| Compound | Symmetry | experiment | Theory | Result |
|---|---|---|---|---|
| CdSnPBi | R3m | - | PET-OMat-S (machine-learned potential) | isotropic shear modulus μ (Hill approximation) 11.25 GPa; modulus of elasticity (Hill average) 30.25 GPa; elastic constant C11 70.84 GPa; elastic constant C12 27.91 GPa; elastic constant C13 15.57 GPa; elastic constant C33 43.68 GPa |
| In3AlSb3As | R3m | - | GGA-PBE | isotropic shear modulus μ (Hill approximation) 21.49 GPa; modulus of elasticity (Hill average) 55.05 GPa; elastic constant C11 74.55 GPa; elastic constant C12 27.83 GPa; elastic constant C13 23.20 GPa; elastic constant C33 79.40 GPa |
| HfTi4Nb2N7 | R3m | - | MACE-MPA-0 (machine-learned potential) | isotropic shear modulus μ (Hill approximation) 134.8 GPa; modulus of elasticity (Hill average) 346.8 GPa; elastic constant C11 446.4 GPa; elastic constant C12 160.5 GPa; elastic constant C13 206.7 GPa; elastic constant C33 393.8 GPa |
| Al3As3N8 | Pm | - | PET-OMat-S (machine-learned potential) | isotropic shear modulus μ (Hill approximation) 73.48 GPa; modulus of elasticity (Hill average) 183.7 GPa |
| Ni | I4/mmm | Ni (Fm-3m): shear modulus 80 GPa, transverse speed of sound 3.15 km/s; Ni (fcc, Fm-3m): Young's modulus 207 GPa (average), Debye temperature 375 K (mean value); Ni (phase not stated): Poisson's ratio 0.31 (298 K, typical handbook value, wrought metal), longitudinal speed of sound 6.04 km/s (bulk (plate) velocity) | PET-OMat-S (machine-learned potential) | isotropic shear modulus μ (Hill approximation) 93.34 GPa; modulus of elasticity (Hill average) 243.4 GPa; Poisson's ratio from the Hill-averaged bulk and shear moduli 0.304; isotropic aggregate VP 6.051 km/s; transverse elastic wave velocity in the polycrystal 3.211 km/s; elastic Debye temperature θD 483.8 K |
| CaZrO2Se | P4/mmm | - | GGA-PBE | isotropic shear modulus μ (Hill approximation) 57.09 GPa; modulus of elasticity (Hill average) 144.2 GPa; elastic constant C11 295.7 GPa; elastic constant C12 74.96 GPa; elastic constant C13 26.91 GPa |
| Cs4MnNi3F12 | R-3m | - | PET-OMat-S (machine-learned potential) | isotropic shear modulus μ (Hill approximation) 23.11 GPa; modulus of elasticity (Hill average) 59.70 GPa; elastic constant C11 76.89 GPa; elastic constant C12 31.57 GPa; elastic constant C13 29.07 GPa; elastic constant C33 99.07 GPa |
| TiNb4C2N3 | R-3m | - | PET-MAD-S 1.6 (machine-learned potential) | isotropic shear modulus μ (Hill approximation) 115.5 GPa; modulus of elasticity (Hill average) 301.6 GPa; elastic constant C11 399.7 GPa; elastic constant C12 160.0 GPa; elastic constant C13 207.2 GPa; elastic constant C33 376.2 GPa |